- amorphous As2Se3, reaction Se-Se + HCl → Se-Cl + H-Se of one molecule with one Se-Se bond, at one 2.35 Å bond picked as typical, with the attacked Se bonded to 1 Se and 1 As, and the leaving Se to 1 Se and 1 As at an angle of 103° to the bond: transition-state theory on r²SCAN+rVV10 (remark: not checked against measurements; a learned potential made the glass; other bonds change too; may be several orders of magnitude too high; rough, as the saddle's unstable mode wasn't resolved; no tunnelling or back reaction) log10 of the rate constant in s⁻¹ (once the molecule is beside the bond, 25 °C) -13.7, log10 of the rate per bond in s⁻¹ (in equilibrium with the gas at 1 bar, 25 °C) -18.3
- amorphous SiOCN with 11 at.% H (Si40O40N18C10H14 model), reaction Si-C + HCl → Si-Cl + H-C of one molecule with one Si-C bond, for one typical 1.88 Å Si–C bond, with the attacked Si bonded to 2 O, 1 N and 1 C, and the leaving C to 4 Si at 105°, 111° and 122° to the bond: transition-state theory on r²SCAN+rVV10 (remark: not checked against measurements; the glass is a bond-switching model; may be several orders of magnitude too high; the highest of 2 saddles; rough, as the saddle's unstable mode wasn't resolved; a higher saddle may lie on the way; no tunnelling or back reaction) log10 of the rate constant in s⁻¹ (once the molecule is beside the bond, 25 °C) -26.1, log10 of the rate per bond in s⁻¹ (in equilibrium with the gas at 1 bar, 25 °C) -26.3
- MgSiO3 (amorphous), reaction Mg-O + H2 → Mg-H + H-O of one molecule with one Mg-O bond, one site picked for a low TS, d(Mg–O) = 1.91 Å, CN(attacked Mg) = 5 O, CN(leaving O) = 1 Si + 2 Mg, angles to the bond at O = 88°, 170°: transition-state theory on r²SCAN+rVV10 (remark: not checked against measurements; a learned potential made the glass; other bonds change too; the search is unsure in glasses with a metal; rough, as the saddle's unstable mode wasn't resolved; the attacked bond doesn't fully break; no tunnelling or back reaction) log10 of the rate constant in s⁻¹ (once the molecule is beside the bond, 400 °C) 1.2, log10 of the rate per bond in s⁻¹ (in equilibrium with the gas at 1 bar, 400 °C) -3.3, log10 of the rate constant in s⁻¹ (once the molecule is beside the bond, 900 °C) 5.4, log10 of the rate per bond in s⁻¹ (in equilibrium with the gas at 1 bar, 900 °C) 1.0
- H penetration into stepped Rh(211), 1.4 H atoms per nm², from the lowest-energy adsorption site to the lowest-energy subsurface site at depth ≤ 2.15 Å, without tunneling: RPBE + harmonic transition-state theory on rescaled rev-vdW-DF2 geometries and vibrations (remark: the same calculation in rev-vdW-DF2 missed its lab check) log10 of the rate constant in s⁻¹ (200 °C) 3.8, log10 of the rate constant in s⁻¹ (300 °C) 5.4, log10 of the rate constant in s⁻¹ (400 °C) 6.5
- outward diffusion of P at the Cu(100) surface, 1.7 P atoms/nm², from its most stable site 2.15 to 4.3 Å deep to that on the surface: r²SCAN+rVV10 + harmonic transition-state theory on rescaled rev-vdW-DF2 geometries and vibrations (remark: not checked against measurements; the saddle leads to a state with a displaced host atom) log10 of the rate constant in s⁻¹ (200 °C) 10.4, log10 of the rate constant in s⁻¹ (300 °C) 10.8, log10 of the rate constant in s⁻¹ (400 °C) 11.1
- outward O migration at the Al-terminated (110) surface of TiAl in its γ phase, indices of the four-atom cell, the most weakly bound atom of an adsorbed layer of 10.2 O atoms/nm² (7 per cell), with the others left on the surface, from its most stable site up to 2.15 Å deep to that on the surface: BEEF-vdW + harmonic transition-state theory on rescaled rev-vdW-DF2 geometries and vibrations (remark: not checked against measurements; metastable, as a structure with another adatom moved lies lower; a lower minimum on the inner side makes the barrier from there higher; the saddle leads to a state with another adatom moved) log10 of the rate constant in s⁻¹ (200 °C) 6.9, log10 of the rate constant in s⁻¹ (300 °C) 8.0, log10 of the rate constant in s⁻¹ (400 °C) 8.8
- GeO2 (amorphous), reaction Ge-O + HCl → Ge-Cl + H-O of one molecule with one Ge-O bond, attack on Ge bonded to 4 O, cleaving one typical 1.74 Å bond to O that bridges 2 Ge at 127°: transition-state theory on r²SCAN+rVV10 (remark: not checked against measurements; a learned potential made the glass; other bonds change too; may be several orders of magnitude too high; rough, as the saddle's unstable mode wasn't resolved; the attacked bond doesn't fully break; a higher saddle may lie on the way; no tunnelling or back reaction) log10 of the rate constant in s⁻¹ (once the molecule is beside the bond, 25 °C) -6.7, log10 of the rate per bond in s⁻¹ (in equilibrium with the gas at 1 bar, 25 °C) -7.0
- Zn2SiO4 (amorphous), reaction Si-O + H2 → Si-H + H-O of one molecule with one Si-O bond, attack on Si with 4 O ligands, at one bond of length 1.6 Å selected for a low TS, leaving O attached to 1 Si and 1 Zn at 109° relative to the bond: transition-state theory on r²SCAN+rVV10 (remark: not checked against measurements; a learned potential made the glass; may be several orders of magnitude too high; the search is unsure in glasses with a metal; reducing the cations instead may be far more favourable; the highest of 2 saddles; includes the molecule's move from another atom, where it may react more easily; rough, as the saddle's unstable mode wasn't resolved; a higher saddle may lie on the way; no tunnelling or back reaction) log10 of the rate constant in s⁻¹ (once the molecule is beside the bond, 25 °C) -7.6
- outward diffusion of H at the ferromagnetic Ni(111) surface, the most weakly bound atom of an adsorbed layer of 10.5 H atoms/nm² (5 per cell), with the others left on the surface, from its most stable site 2.15 to 4.3 Å deep to that up to 2.15 Å deep, no tunneling: BEEF-vdW + harmonic transition-state theory on rescaled rev-vdW-DF2 geometries and vibrations (remark: not checked against measurements) log10 of the rate constant in s⁻¹ (200 °C) 7.8, log10 of the rate constant in s⁻¹ (300 °C) 8.8, log10 of the rate constant in s⁻¹ (400 °C) 9.4
- TeO2 (amorphous), reaction Te-O + H2O → Te-OH + H-O of one molecule with one Te-O bond, one bond selected for low ETS, r = 2.11 Å, CN(attacked Te) = 4 O, CN(leaving O) = 2 Te, θ(Te–O–Te) = 125°: transition-state theory on r²SCAN+rVV10 (remark: not checked against measurements; a learned potential made the glass; other bonds change too; may be several orders of magnitude too high; no tunnelling or back reaction) log10 of the rate constant in s⁻¹ (once the molecule is beside the bond, 25 °C) 4.6, log10 of the rate per bond in s⁻¹ (in equilibrium with the gas at 1 bar, 25 °C) 4.0
- outward oxygen transport at the (111)-oriented palladium surface, most weakly bound atom of a 5.0 atoms/nm² O adlayer (3 per cell), the rest remaining adsorbed, from its most stable site at a depth of 2.15–4.3 Å to its most stable subsurface site within 2.15 Å of the surface: rev-vdW-DF2 + harmonic transition-state theory (remark: not checked against measurements) log10 of the rate constant in s⁻¹ (200 °C) 2.5, log10 of the rate constant in s⁻¹ (300 °C) 4.3, log10 of the rate constant in s⁻¹ (400 °C) 5.6
- inward diffusion of P at the Si/Ti-terminated TiSi(210) surface, axes b < c < a, 1.0 P atoms/nm², from its most stable site on the surface to that up to 2.15 Å deep: rev-vdW-DF2 + harmonic transition-state theory (remark: not checked against measurements; a lower route may have been missed; the saddle leads to a state with a displaced host atom) log10 of the rate constant in s⁻¹ (200 °C) -18.1, log10 of the rate constant in s⁻¹ (300 °C) -12.8, log10 of the rate constant in s⁻¹ (400 °C) -9.0